{"formula": "InGaZnO4 (R3m) with Br on 6.25% of the O sites (3.1×10²¹ cm⁻³)", "case": "crystal with Ga and Zn in separate layers, periodic array of neutral dopants, site beside 1 Ga and 3 Zn, at the undoped r2SCAN lattice, site symmetry 3m, no spin-orbit coupling", "xc": "TASK on r2SCAN geometries", "remark": "not checked against measurements; the structure may be peculiar to so small a cell", "spectral weight kept by the unfolded band (at the Fermi surface) [%]": 56, "share of the band on Br (at the Fermi surface) [%]": 0.7, "share of the band on the replaced atom before doping (at the Fermi surface) [%]": 2.4}
{"formula": "Te-site-doped 2H-MoTe2 (P63/mmc) with an atomic ratio Sb/(Te + Sb) of 2.08% (5.4×10²⁰ cm⁻³)", "case": "ordered uncharged dopants in a bulk layered crystal, r2SCAN+rVV10-optimized lattice of the undoped material, spin-orbit effects ignored", "xc": "HSE06 on r2SCAN+rVV10 geometries", "remark": "not checked against measurements", "spectral weight kept by the unfolded band (at the Fermi surface) [%]": 56, "share of the band on Sb (at the Fermi surface) [%]": 9.5, "share of the band on the replaced atom before doping (at the Fermi surface) [%]": 0.6}
{"formula": "InAlP2:Cd (P-4m2, 12.5% of Al sites, [Cd] = 1.4×10²¹ cm⁻³)", "case": "ordered alloy supercell, periodic charge-neutral doping, pristine r2SCAN lattice constants, SOC not included", "xc": "r²SCAN", "remark": "not checked against measurements; the band is ill-defined at some k-points", "spectral weight kept by the unfolded band (at the Fermi surface) [%]": 67, "share of the band on Cd (at the Fermi surface) [%]": 5.7, "share of the band on the replaced atom before doping (at the Fermi surface) [%]": 0.7}